Simulation summary

H-covered Ge(110), reaction Si2H6(g) + H* → SiH3* + SiH4(g) (exchange with a surface group; the molecule's Si atom gives one of its own H atoms to the leaving group, and takes the surface's) at a surface Ge atom, 1.36 nm² cell | ωB97M-V//r2SCAN+rVV10 with a CCSD(T) cluster correction (remark: not checked against measurements) | adsorption energy before reaction (negative if bound): -0.30 eV | reaction energy (from the separated reactants to the separated products): -0.43 eV | reaction energy (from the separated reactants to the adsorbed products, before desorption): -0.62 eV | desorption energy of the gaseous product: 0.20 eV
α-cristobalite SiO2(101) terminated by 4.9 non-geminal single silanol groups per nm², reaction O-Sn(NMe2)3* + H → O-Sn(NMe2)2(NMeCH2)* + H2 (hydrogen abstraction by a radical; following O-H* + Sn(NMe2)4 → O-Sn(NMe2)3* + HNMe2; the grafted Sn is bonded to one O of the surface), 1.63 nm² cell | RPBE//r2SCAN+rVV10 (remark: not checked against measurements) | adsorption energy before reaction (negative if bound): 0.00 eV | reaction energy (from the separated reactants to the separated products): -0.70 eV | reaction energy (from the separated reactants to the adsorbed products, before desorption): -0.70 eV | desorption energy of the gaseous product: 0.00 eV
hydroxylated bixbyite In2O3(111), OH_br density = 3.4 nm⁻² (br = bridging), reaction O-H* + Ti(OiPr)4 → O-Ti(OiPr)3* + iPrOH (first ligand exchange), 1.78 nm² cell | RPBE//r2SCAN+rVV10 (remark: not checked against measurements) | adsorption energy before reaction (negative if bound): 0.81 eV | reaction energy (from the separated reactants to the separated products): 0.50 eV | reaction energy (from the separated reactants to the separated products, at the best site found): 0.15 eV | reaction energy (from the separated reactants to the adsorbed products, before desorption): 0.30 eV | desorption energy of the gaseous product: 0.20 eV
Si(100)-(2×1), with one Cl on each dimer atom, etch step (*Ge)2SiCl2 + HCl(g) → (*Ge)SiCl3 + *GeH (HCl breaking the Si-Ge back bond; once the site has reacted with 1 Cl2; Ge in place of two of the site's Si neighbours), 1.18 nm² cell | rev-vdW-DF2//r2SCAN+rVV10 (remark: not checked against measurements; includes the strain of a crowded layer) | adsorption energy before reaction (negative if bound): -0.16 eV | reaction energy (from the separated reactants to the product): -0.03 eV | reaction energy (from the separated reactants to the product, at the best site found): -0.83 eV